Simulation summary

When tetragonal YMg6Ag2 intermetallic (P4/mmm) is calculated with r2SCAN meta-GGA, the N(EF) is 0.44 per eV per atom.
When tetragonal Rh4Zn2GaSi (rhodium zinc gallium silicide) (P4/mmm) is calculated with r2SCAN meta-GGA, the N(EF) is 0.17 per eV per atom.
We ran r2SCAN meta-GGA on orthorhombic PdPt14Ga intermetallic (Amm2) and found that its N(EF) is 1.52 per eV per atom.
When tetragonal LaCu9Al2 intermetallic (I41/amd) is calculated with r2SCAN meta-GGA, the N(EF) is 0.50 per eV per atom.
We ran r2SCAN meta-GGA on tetragonal La2MgRh4Ga3 intermetallic (P-4m2) and found that its N(EF) is 0.43 per eV per atom.
When tetragonal Sc3Pd12In intermetallic (P4/mmm) is calculated with r2SCAN meta-GGA, the N(EF) is 0.62 per eV per atom.
We ran r2SCAN meta-GGA on rhombohedral ordered Hf0.25Zr0.75N (R-3m) and found that its N(EF) is 0.30 per eV per atom.
When Y6Sb5Se (C2/m) is calculated with r2SCAN+rVV10, the N(EF) is 0.19 per eV per atom.
We ran r2SCAN meta-GGA on Mg2Pd5Sb2 (P4/mmm) and found that its N(EF) is 0.34 per eV per atom.
We ran r2SCAN meta-GGA on Au2ZnIn (P21/m) and found that its N(EF) is 0.33 per eV per atom.
When monoclinic Hf2Zr2Ni2In5 intermetallic (P2/m) is calculated with r2SCAN meta-GGA, the N(EF) is 0.46 per eV per atom.
We ran r2SCAN meta-GGA on monoclinic CoPt3 intermetallic (C2/m) and found that its N(EF) is 0.97 per eV per atom.
We ran r2SCAN meta-GGA on Ba2Pt6SiP (R-3m) and found that its N(EF) is 0.37 per eV per atom.
When SrCaPd2As2 (P-3m1) is calculated with r2SCAN meta-GGA, the N(EF) is 0.68 per eV per atom.
When TaNbAuC (R3m) is calculated with r2SCAN meta-GGA, the N(EF) is 0.65 per eV per atom.
When orthorhombic Ti3Ta2MoB4 (titanium tantalum molybdenum boride) (Amm2) is calculated with r2SCAN meta-GGA, the N(EF) is 0.53 per eV per atom.